DFT results

EAM (force field) predicts that the Fe-Pt-Ni compound Fe2PtNi9 in P4/mmm (-2% strain applied along the [100] axis) has an E_strained − E_unstrained of 1.396 meV per atom and a longitudinal stress in uniaxial tension (+) or compression (−) of -1.890 GPa.